DFT results

HSE run on titanium cobalt sulfide Ti₃CoS₆ (#146), ordering with R3 symmetry, 50% of pairs unlike finished: computed band gap = 0.00 eV; vs expt.: Co0.3333TiS2 (alloy): band gap = 0 eV (a metal, no gap)
HSE run on Ta-Pt-Ni compound Ta₂Pt₉Ni (#123) finished: computed band gap = 0.00 eV
PBEsol+SOC run on AgCu₂SbTe₄ (#121) finished: computed band gap = 0.00 eV
mBEEF run on rock-salt MgTe, +1% [001] uniaxial strain, lateral dimensions fixed finished: computed band gap = 0.89 eV; vs expt.: unstrained MgTe (phase not stated): band gap = 3.5 eV (approximate)